RPBE run on individual Cu atom on the (10-10) surface of Co (remark: the same calculation in r2SCAN+rVV10 missed its lab check on metal adatoms) finished: adsorption energy relative to the free atom (negative = bound) = -2.822 eV
r2SCAN+rVV10 run on single-layer MoS2 after substitution of 11.5 S/nm² by O, reaction S(surface) + 1/2 O2(g) → O(surface) + 1/2 S2(g), in-plane supercell area: 1.40 nm2 (remark: not checked against measurements) finished: mean ΔE_rxn from zero up to this coverage = -0.24 eV
one-shot HSE06 on r2SCAN+rVV10 orbitals and geometries run on free-standing (101) slab of tetragonal (P42/nmc) ZrO2 with 5 cation layers, H2O adsorbed on both surfaces at 5 per 45 Å² each, indexed to lattice parameters 3.6, 3.6 and 5.2 Å (remark: not checked against measurements; some molecules are loosely bound and turn easily; sensitive to the arrangement of H) finished: shift in bulk-based ionization potential from the bare-slab value (averaged over both surfaces) = -1.60 eV
PBE0-D3(BJ)//ωB97X-D3(BJ) run on gas-phase GeF⁺ production via e⁻ + GeF(NH2) → GeF⁺ + NH2 + 2e⁻ (remark: not checked against measurements) finished: thermodynamic energy threshold E_thr at 0 K = 11.36 eV
dielectric-dependent range-separated hybrid r2SCAN run on Co on W's site beside an adatom of H in free-standing monolayer 2H-WS2 (remark: a charge is only barely stable; such values missed their lab check) finished: trap level E_t − E_v (-/2-) = 2.86 eV, trap depth E_c − E_t (-/2-) = 0.07 eV, charge-state transition energy E(-1/-2) on the absolute vacuum scale = -3.57 eV
RPBE//r2SCAN+rVV10 run on otherwise Cl-passivated Si(001)-2×1 surface, reaction GeH3CH3(g) → GeH2CH3* + H* (dissociative adsorption) at the two atoms of one dimer (bare Si and bare Si), 2.36 nm² simulation cell (remark: r2SCAN+rVV10 missed its lab check on barriers) finished: forward reaction barrier from the adsorbed state = 0.27 eV, E_TS relative to separated reactants = 0.09 eV, reverse barrier height E_b,rev = 1.88 eV
ωB97M-V/SMD//B3LYP-D4 run on wet-etch step in which HCl in water breaks the Zr-O bond of the ZrO2 cluster model ZrF3-OZr(OH)3, 3 additional explicit water molecules, 1 M preassociated etchant, incoming ligand binds to the metal first (remark: this method missed its lab check; the metal has fewer neighbors than in many solids, so may react far more easily than its film; the metal may hold too few waters; ωB97M-V's barriers on metals are below measured ones; forms with a further bridge, which can be much lower, were left out) finished: gas-phase electronic contribution to ΔG‡ at 25 °C = -58.1 kJ mol⁻¹, continuum solvation correction ΔΔG_solv to the free-energy barrier at 25 °C = 124.0 kJ mol⁻¹, ZPE part of the Gibbs barrier (25 °C) = -6.4 kJ mol⁻¹, thermal contribution to the activation enthalpy (excluding zero-point energy) at 25 °C = -1.1 kJ mol⁻¹, entropy correction (-TΔS) to the Gibbs activation energy at 25 °C = 2.4 kJ mol⁻¹
HSE06 on r2SCAN geometries run on CdSe (cadmium selenide) (F-43m), extrinsic SF on (111) finished: electron potential-energy step across the fault, towards the cation face = 0.056 eV